DFT results

amorphous (SiO₂)₀.₆₀₇(B₂O₃)₀.₁₉(GeO₂)₀.₂₀₂ | r²SCAN with HSE06's shift (remark: a learned potential made the glass) | computed Tauc gap 6.482 eV | refractive index at 633 nm 1.488
amorphous (HfO₂)₀.₉₁₃(Al₂O₃)₀.₀₄₃(La₂O₃)₀.₀₄₃ | r²SCAN with HSE06's shift (remark: a learned potential made the glass) | computed Tauc gap 5.410 eV | refractive index at 633 nm 2.058
amorphous Ge₃₈Sb₁₄Te₄₈ (at.%) | r²SCAN with HSE06's shift (remark: a learned potential made the glass; this method failed a lab check: Tauc gap, between like materials) | computed Tauc gap 0.395 eV
amorphous As29Ge28S30Se13 | r²SCAN with HSE06's shift (remark: a learned potential made the glass; this method failed a lab check: Tauc gap, between like materials) | computed Tauc gap 1.300 eV
amorphous La79Zr21 oxide | r²SCAN with HSE06's shift (remark: a learned potential made the glass) | computed Tauc gap 5.060 eV | refractive index at 633 nm 2.077
amorphous (Al₂O₃)₀.₂₉₉(PbO)₀.₂₉₉(GeO₂)₀.₂₀₈(ZrO₂)₀.₁₉₅ | r²SCAN with HSE06's shift (remark: a learned potential made the glass) | computed Tauc gap 4.155 eV | refractive index at 633 nm 1.934
amorphous Ge₁₉Te₇₃Se₈ (at.%) | r²SCAN with HSE06's shift (remark: a learned potential made the glass; this method failed a lab check: Tauc gap, between like materials) | computed Tauc gap 0.696 eV
amorphous (SiO₂)₀.₆₁(ZrO₂)₀.₂₁(GeO₂)₀.₁₈ | r²SCAN with HSE06's shift (remark: a learned potential made the glass) | computed Tauc gap 6.115 eV | refractive index at 633 nm 1.637